Computed values

Formula; Symmetry; Functional; Result; experiment
Al₂Ti₅CN₂; #166; Boltzmann equation in r2SCAN; "fractional contribution of intermode tunnelling to κph at T = 300 K from the phonon Boltzmann equation in r2SCAN 0.83 %; mean fractional phonon linewidth ⟨Γ/ω⟩ at T = 300 K from r²SCAN 0.5 %"; -
Nb₃N₂; #167; Boltzmann equation in r2SCAN; "fractional contribution of intermode tunnelling to κph at T = 300 K from the phonon Boltzmann equation in r2SCAN 0.18 %; mean fractional phonon linewidth ⟨Γ/ω⟩ at T = 300 K from r²SCAN 0.2 %"; -
RhO₂; #205; Boltzmann equation in r2SCAN; "fractional contribution of intermode tunnelling to κph at T = 300 K from the phonon Boltzmann equation in r2SCAN 0.00 %; ⟨Γ/ω⟩ (phonon BTE, r2SCAN, 300 K) 0.30 %"; -
AlZnPS; #160; Boltzmann equation in r2SCAN+rVV10; "fractional contribution of intermode tunnelling to κph at T = 300 K from the phonon Boltzmann equation in r2SCAN 0.44 %; lattice thermal conductivity anisotropy κ_max/κ_min at 300 K (dispersion-corrected r2SCAN) 1.16; lowest directional κL at 300 K (r2SCAN+vdW) 20.72 W/mK; average frequency-normalised phonon broadening at 300 K from r2SCAN including dispersion interactions 0.8 %; mean κ_lat at T = 300 K obtained by solving the phonon Boltzmann equation with r2SCAN force constants 22.94 W/mK"; -
Ga₂SiTe; #122; Boltzmann equation in r2SCAN+rVV10; "fractional contribution of intermode tunnelling to κph at T = 300 K from the phonon Boltzmann equation in r2SCAN 1.00 %; max/min LTC anisotropy at 300 K (DFT-r2SCAN + BTE) 1.15; worst-direction phonon thermal conductivity kph at 300 K (Boltzmann transport, r2SCAN) 11.13 W/mK; ⟨Γ/ω⟩ (phonon BTE, r2SCAN, 300 K) 0.60 %; average lattice thermal conductivity at 300 K (r2SCAN+rVV10) 12.2 W/mK"; -
TiCa₂O₄; #91; Boltzmann equation in r2SCAN; "fractional contribution of intermode tunnelling to κph at T = 300 K from the phonon Boltzmann equation in r2SCAN 14.50 %; ratio of the largest to the smallest principal lattice thermal conductivity at 300 K calculated with r2SCAN 1.03; minimum over directions of the r2SCAN lattice thermal conductivity (LTC) at 300 K 5.41 W/mK; mean fractional phonon linewidth ⟨Γ/ω⟩ at T = 300 K from r²SCAN 2.8 %; mean κ_lat at T = 300 K obtained by solving the phonon Boltzmann equation with r2SCAN force constants 5.47 W/mK"; -
Ga₄GeSb₂Te; #121; Boltzmann equation in r2SCAN+rVV10; "fractional contribution of intermode tunnelling to κph at T = 300 K from the phonon Boltzmann equation in r2SCAN 0.82 %; max/min LTC anisotropy at 300 K (DFT-r2SCAN + BTE) 1.13; worst-direction phonon thermal conductivity kph at 300 K (Boltzmann transport, r2SCAN) 12.35 W/mK; ⟨Γ/ω⟩ (phonon BTE, r2SCAN, 300 K) 0.76 %; mean κ_lat at T = 300 K obtained by solving the phonon Boltzmann equation with r2SCAN force constants 13.46 W/mK; orientationally averaged lattice contribution to the thermal conductivity for a crystallite size of 20 nm at 300 K (vdW-corrected r2SCAN) 2.89 W/mK"; -
ordered HgGe₀.₅Si₀.₅P₂; #82; Boltzmann equation in r2SCAN; "fractional contribution of intermode tunnelling to κph at T = 300 K from the phonon Boltzmann equation in r2SCAN 2.23 %; max/min LTC anisotropy at 300 K (DFT-r2SCAN + BTE) 1.16; worst-direction phonon thermal conductivity kph at 300 K (Boltzmann transport, r2SCAN) 2.37 W/mK; ⟨Γ/ω⟩ (phonon BTE, r2SCAN, 300 K) 1.22 %; mean phonon thermal conductivity at 300 K calculated with the r2SCAN functional 2.62 W/mK"; -
half-Heusler SnPtTi; -; Boltzmann equation in r2SCAN; "fractional contribution of intermode tunnelling to κph at T = 300 K from the phonon Boltzmann equation in r2SCAN 0.00 %; max/min LTC anisotropy at 300 K (DFT-r2SCAN + BTE) 1.00; worst-direction phonon thermal conductivity kph at 300 K (Boltzmann transport, r2SCAN) 18.55 W/mK; ⟨Γ/ω⟩ (phonon BTE, r2SCAN, 300 K) 0.60 %; mean phonon thermal conductivity at 300 K calculated with the r2SCAN functional 18.55 W/mK"; -
AuAsS; Pca21; Boltzmann equation in r2SCAN+rVV10; "fractional contribution of intermode tunnelling to κph at T = 300 K from the phonon Boltzmann equation in r2SCAN 0.37 %; max/min LTC anisotropy at 300 K (DFT-r2SCAN + BTE) 10.40; lowest directional κL at 300 K (r2SCAN+vdW) 2.00 W/mK; average frequency-normalised phonon broadening at 300 K from r2SCAN including dispersion interactions 0.8 %; mean κ_lat at T = 300 K obtained by solving the phonon Boltzmann equation with r2SCAN force constants 13.14 W/mK"; -
ZnAg₂SiTe₄; #82; Boltzmann equation in r2SCAN+rVV10; "fractional contribution of intermode tunnelling to κph at T = 300 K from the phonon Boltzmann equation in r2SCAN 8.30 %; max/min LTC anisotropy at 300 K (DFT-r2SCAN + BTE) 1.14; worst-direction phonon thermal conductivity kph at 300 K (Boltzmann transport, r2SCAN) 1.00 W/mK; average frequency-normalised phonon broadening at 300 K from r2SCAN including dispersion interactions 3.8 %; mean κ_lat at T = 300 K obtained by solving the phonon Boltzmann equation with r2SCAN force constants 1.10 W/mK"; -
In₂SiO₅; #141; Boltzmann equation in r2SCAN; "fractional contribution of intermode tunnelling to κph at T = 300 K from the phonon Boltzmann equation in r2SCAN 3.72 %; max/min LTC anisotropy at 300 K (DFT-r2SCAN + BTE) 1.60; worst-direction phonon thermal conductivity kph at 300 K (Boltzmann transport, r2SCAN) 7.73 W/mK; ⟨Γ/ω⟩ (phonon BTE, r2SCAN, 300 K) 1.54 %; mean phonon thermal conductivity at 300 K calculated with the r2SCAN functional 10.8 W/mK"; -
InHgPSe; #160; Boltzmann equation in r2SCAN+rVV10; "fractional contribution of intermode tunnelling to κph at T = 300 K from the phonon Boltzmann equation in r2SCAN 3.22 %; max/min LTC anisotropy at 300 K (DFT-r2SCAN + BTE) 1.94; worst-direction phonon thermal conductivity kph at 300 K (Boltzmann transport, r2SCAN) 1.13 W/mK; ⟨Γ/ω⟩ (phonon BTE, r2SCAN, 300 K) 4.52 %; average lattice thermal conductivity at 300 K (r2SCAN+rVV10) 1.84 W/mK"; -
skippenite (Bi2TeSe2); R-3m; Boltzmann equation in r2SCAN+rVV10; "fractional contribution of intermode tunnelling to κph at T = 300 K from the phonon Boltzmann equation in r2SCAN 7.02 %; max/min LTC anisotropy at 300 K (DFT-r2SCAN + BTE) 2.75; worst-direction phonon thermal conductivity kph at 300 K (Boltzmann transport, r2SCAN) 0.79 W/mK; ⟨Γ/ω⟩ (phonon BTE, r2SCAN, 300 K) 3.41 %; average lattice thermal conductivity at 300 K (r2SCAN+rVV10) 1.71 W/mK"; thermal conductivity 1.45 W/(m K) (n-type, conductivity 8.3e4 S/m)
OsSb₄; #12; Boltzmann equation in r2SCAN; "fractional contribution of intermode tunnelling to κph at T = 300 K from the phonon Boltzmann equation in r2SCAN 0.21 %; max/min LTC anisotropy at 300 K (DFT-r2SCAN + BTE) 1.55; worst-direction phonon thermal conductivity kph at 300 K (Boltzmann transport, r2SCAN) 12.31 W/mK; ⟨Γ/ω⟩ (phonon BTE, r2SCAN, 300 K) 0.34 %; mean phonon thermal conductivity at 300 K calculated with the r2SCAN functional 15.7 W/mK"; -
CsAs3O8; P-3; Boltzmann equation in r2SCAN; "fractional contribution of intermode tunnelling to κph at T = 300 K from the phonon Boltzmann equation in r2SCAN 8.08 %; max/min LTC anisotropy at 300 K (DFT-r2SCAN + BTE) 3.01; worst-direction phonon thermal conductivity kph at 300 K (Boltzmann transport, r2SCAN) 1.05 W/mK; ⟨Γ/ω⟩ (phonon BTE, r2SCAN, 300 K) 2.21 %; mean κ_lat at T = 300 K obtained by solving the phonon Boltzmann equation with r2SCAN force constants 2.45 W/mK; direction-averaged κL (r2SCAN, 300 K, 20 nm grains) 1.56 W/mK"; -
AlYCaSiO₆; #7; Boltzmann equation in r2SCAN; "fractional contribution of intermode tunnelling to κph at T = 300 K from the phonon Boltzmann equation in r2SCAN 16.63 %; max/min LTC anisotropy at 300 K (DFT-r2SCAN + BTE) 1.15; worst-direction phonon thermal conductivity kph at 300 K (Boltzmann transport, r2SCAN) 5.33 W/mK; ⟨Γ/ω⟩ (phonon BTE, r2SCAN, 300 K) 2.44 %; mean phonon thermal conductivity at 300 K calculated with the r2SCAN functional 5.79 W/mK"; -
BiYSe₃; #160; Boltzmann equation in r2SCAN+rVV10; "fractional contribution of intermode tunnelling to κph at T = 300 K from the phonon Boltzmann equation in r2SCAN 2.27 %; ⟨Γ/ω⟩ (phonon BTE, r2SCAN, 300 K) 1.75 %"; -
ordered CaTe₀.₂₅Se₀.₇₅; #160; Boltzmann equation in r2SCAN+rVV10; "fractional contribution of intermode tunnelling to κph at T = 300 K from the phonon Boltzmann equation in r2SCAN 4.00 %; max/min LTC anisotropy at 300 K (DFT-r2SCAN + BTE) 2.33; worst-direction phonon thermal conductivity kph at 300 K (Boltzmann transport, r2SCAN) 1.26 W/mK; ⟨Γ/ω⟩ (phonon BTE, r2SCAN, 300 K) 2.02 %; average lattice thermal conductivity at 300 K (r2SCAN+rVV10) 2.39 W/mK"; -
Ga₄GeSb₂Se; #121; Boltzmann equation in r2SCAN; "fractional contribution of intermode tunnelling to κph at T = 300 K from the phonon Boltzmann equation in r2SCAN 1.24 %; max/min LTC anisotropy at 300 K (DFT-r2SCAN + BTE) 1.10; worst-direction phonon thermal conductivity kph at 300 K (Boltzmann transport, r2SCAN) 8.30 W/mK; ⟨Γ/ω⟩ (phonon BTE, r2SCAN, 300 K) 0.89 %; mean phonon thermal conductivity at 300 K calculated with the r2SCAN functional 8.9 W/mK"; -
SrGeTeO₆; #149; Boltzmann equation in r2SCAN; "fractional contribution of intermode tunnelling to κph at T = 300 K from the phonon Boltzmann equation in r2SCAN 2.01 %; max/min LTC anisotropy at 300 K (DFT-r2SCAN + BTE) 2.15; worst-direction phonon thermal conductivity kph at 300 K (Boltzmann transport, r2SCAN) 5.71 W/mK; ⟨Γ/ω⟩ (phonon BTE, r2SCAN, 300 K) 1.08 %; mean phonon thermal conductivity at 300 K calculated with the r2SCAN functional 10.11 W/mK"; -
SnGaInO₅; #10; Boltzmann equation in r2SCAN; "fractional contribution of intermode tunnelling to κph at T = 300 K from the phonon Boltzmann equation in r2SCAN 2.93 %; max/min LTC anisotropy at 300 K (DFT-r2SCAN + BTE) 3.38; worst-direction phonon thermal conductivity kph at 300 K (Boltzmann transport, r2SCAN) 7.18 W/mK; ⟨Γ/ω⟩ (phonon BTE, r2SCAN, 300 K) 1.01 %; mean phonon thermal conductivity at 300 K calculated with the r2SCAN functional 14.0 W/mK"; -
AlAgO₂; #194; Boltzmann equation in r2SCAN; "fractional contribution of intermode tunnelling to κph at T = 300 K from the phonon Boltzmann equation in r2SCAN 0.49 %; max/min LTC anisotropy at 300 K (DFT-r2SCAN + BTE) 1.14; worst-direction phonon thermal conductivity kph at 300 K (Boltzmann transport, r2SCAN) 39.30 W/mK; ⟨Γ/ω⟩ (phonon BTE, r2SCAN, 300 K) 0.85 %; mean phonon thermal conductivity at 300 K calculated with the r2SCAN functional 42.9 W/mK"; -
ordered MgSn₀.₅Si₀.₅P₂; #82; Boltzmann equation in r2SCAN; "fractional contribution of intermode tunnelling to κph at T = 300 K from the phonon Boltzmann equation in r2SCAN 0.51 %; max/min LTC anisotropy at 300 K (DFT-r2SCAN + BTE) 1.03; worst-direction phonon thermal conductivity kph at 300 K (Boltzmann transport, r2SCAN) 16.59 W/mK; ⟨Γ/ω⟩ (phonon BTE, r2SCAN, 300 K) 0.60 %; mean κ_lat at T = 300 K obtained by solving the phonon Boltzmann equation with r2SCAN force constants 16.90 W/mK"; -